First-principles data

## TaRb₂SBr₅ (I4mm, No. 107)
DD-r²SCANH results
computed E_g^dir: 4.005 eV

## LuYLi₆As₄ (C2/m, No. 12)
r²SCAN+D3(BJ) results
computed E_g^dir: 0.411 eV